Calculated properties

Crystal; Symmetry; Theory; Calculated minimum direct band gap (G0W0+SOC) [eV]; Calculated Eg,dir − Eg (G0W0+SOC) [eV]
TiSiO4; F-43m; G0W0 from r2SCAN; 7.67; 0.26
Cs2Te2; Pbam, #55; G0W0 from r2SCAN (with r2SCAN's spin-orbit coupling added); 2.56; 0.07
LaAsP4; P21/m, #11; G0W0 from r2SCAN (with r2SCAN's spin-orbit coupling added); 1.50; 0.84
ordered Hg0.4Cd0.4Zn0.2Te; Cm, #8; G0W0 from r2SCAN (with r2SCAN's spin-orbit coupling added); 0.69; 0.00